[r²SCAN's harmonic phonons, and in part a learned potential's expansion of a structure that it relaxed and DFT didn't] ordered ZnTe0.75Se0.25 in I-42m: zero-point shift of the gap, with r2SCAN's phonons = -60 meV, shift of the gap at 300 K from the static crystal's, with r2SCAN's phonons = -148 meV, change of the gap with temperature near 300 K, with r2SCAN's phonons = -0.422 meV/K